First-principles data

Within r²SCAN, IrCo2Ni2 in P4/n is found to have a DOS within ~0.4 eV of E_F of 0.974 states/eV per atom, a spin polarization near the Fermi level of -57.09 % and a largest atomic spin magnetic moment of 1.975 μB. hexagonal Ni₃Co₃Fe in P6₃/m, No. 176 was studied in rVV10, where its DOS within ~0.4 eV of E_F equals 0.806 states/eV per atom, its spin polarization near the Fermi level equals -43.13 % and its largest atomic spin magnetic moment equals 2.601 μB. orthorhombic TiWHf₂O₈ in C222, No. 21 was studied in GGA-PBEsol, where its DOS within ~0.4 eV of E_F equals 0.440 states/eV per atom, its spin polarization near the Fermi level equals 50.46 % and its largest atomic spin magnetic moment equals 0.939 μB. Within HISS, monoclinic Ni₈Co₄Fe in C2/m, No. 12 (P = 8 GPa) is found to have a DOS within ~0.4 eV of E_F of 0.291 states/eV per atom, a spin polarization near the Fermi level of -34.20 % and a largest atomic spin magnetic moment of 3.337 μB.